DFT results

r2SCAN+U run on CeP2O7 (P2_12_12_1, #19) finished: D_calc = 3.16 g cm⁻³, E_hull (compound itself excluded from the hull) = -11 meV/atom
r²SCAN run on Hf3CuBe5 (P-62m, #189) finished: net magnetization = 0.00 μB per atom
r2SCAN+rVV10 run on Na2Bi2Ti3O10 (Pc) finished: net magnetization = 0.00 μB per atom
r²SCAN run on Mn3Pd5CuPb (P4/mmm, #123) finished: shear modulus = 57 GPa, Young's modulus (Y) = 149 GPa
r²SCAN run on LaYRu4Si4 (P4/nmm, #129) finished: volume per atom = 17.2 Å³/atom
r²SCAN run on Ba2Ag6As5 (I4/mmm, #139), (116) face finished: surface energy γ = 0.57 J m⁻²
r2SCAN+rVV10 run on CdBe3Se4 (Pna2_1, #33), (340) face finished: surface energy γ = 0.55 J m⁻²
r²SCAN run on Rh4Zr3Te4 (I-42m, #121) finished: formation energy = -0.97 eV per atom
r2SCANh run on BaAg2SiO4 (I222) finished: calculated electronic band gap = 1.89 eV
r2SCAN+U+rVV10 run on NaCrF6 (Pnma, #62), (001) face finished: surface energy γ = 0.25 J m⁻²
r²SCAN run on tetragonal Fe3B (I-4) finished: volume per atom = 9.8 Å³/atom
HSE06 run on InOF (P6_3mc, #186) finished: calculated electronic band gap = 3.25 eV